Calculated properties

DFT (PBEsol) predicts that Ba2LaNbO6 in C2/m (+1.5% biaxial strain in the (010) plane) has an electron band mass of 0.78 m0. DFT-LDA gives HfSiO4 (hafnium(IV) silicate) in P-3m1, no. 164 an electron band mass of 0.79 m0.